Simulation summary

Compound	Space group	Case	Method	Remark	Formation energy [eV]
ThIrGa	P31m	neutral Th vacancy, 27-atom cell, from the pure elements	r²SCAN+D3(BJ)	-	4.64
Ge2N4Si	No. 122	neutral silicon monovacancy (V_Si), 28-atom supercell, referenced to the pure elements	r2SCAN	-	10.49
Ge9Sn	No. 8	neutral germanium monovacancy (V_Ge) (site 5 of 9), Sn-rich case, periodic cell with 30 atoms	LDA	doubtful: it includes the strain energy of another functional's geometry	2.89
B2 LuMg	No. 221	neutral magnesium monovacancy (V_Mg), Mg-rich case, periodic cell with 32 atoms	PBEsol	doubtful: it includes the strain energy of another functional's geometry	1.76
AlInN2	No. 156	neutral nitrogen monovacancy (V_N) (next to 1 Al and 3 In), 36-atom supercell, referenced to the pure elements	PET-OMat-S (machine-learned potential)	-	1.20
HfO8TiZr2	No. 82	neutral hafnium monovacancy (V_Hf), 48-atom supercell, referenced to the pure elements	RPBE	doubtful: it includes the strain energy of another functional's geometry	15.63
Sr3CaSi8	R32	neutral Si interstitial, 24-atom cell, from the pure elements	SCAN	doubtful: it includes the strain energy of another functional's geometry	2.47
Ga7AlAs8	Pm	neutral As vacancy (site 6 of 6), 32-atom cell, from the pure elements	r²SCAN+D4	doubtful: it includes the strain energy of another functional's geometry	3.91
SSe3TaW	No. 156	neutral selenium monovacancy (V_Se) (site 1 of 3), 24-atom supercell, referenced to the pure elements	PET-OMat-S (machine-learned potential)	doubtful: it includes the strain energy of another functional's geometry	2.34
Zr3CN	R-3	neutral C interstitial, 30-atom cell, from the pure elements	r2SCAN	-	-1.71
MgGa3	P63/mmc	neutral Mg-on-Ga antisite, 24-atom cell, Mg-rich	BLYP	doubtful: it includes the strain energy of another functional's geometry	-0.33
As2Se3	-	neutral arsenic monovacancy (V_As) (3-fold site) in a sheet, Se-rich case, periodic cell with 30 atoms	MACE-MPA-0 (machine-learned potential)	-	0.41
BrMgPV	No. 123	neutral vanadium-on-magnesium antisite defect, 32-atom supercell, referenced to the pure elements	PBE	-	1.08
Ta2NbC3	P-3m1	neutral C vacancy (next to 6 Ta), 24-atom cell, from the pure elements	PBEsol	doubtful: it includes the strain energy of another functional's geometry	0.77
MgO3Zn2	No. 4	neutral oxygen monovacancy (V_O) (next to 3 Mg and 1 Zn), 24-atom supercell, referenced to the pure elements	PBE	-	5.33
Hf2SSe2Te	P3m1	neutral Hf interstitial, under +1.2% of biaxial strain in the (0001) plane (on the ordered crystal's own axes), 24-atom cell, from the pure elements	PBE	doubtful: it includes the strain energy of another functional's geometry	-0.64